| crystal | symmetry | functional | density of states within about 0.4 eV of the Fermi level [states/eV per atom] | spin polarisation near the Fermi level [%] | largest spin moment on one atom [μB] |
|---|---|---|---|---|---|
| magnesium ruthenium oxide MgRuO3 | R3c, no. 161 | r²SCAN | 0.312 | -94.00 | 1.145 |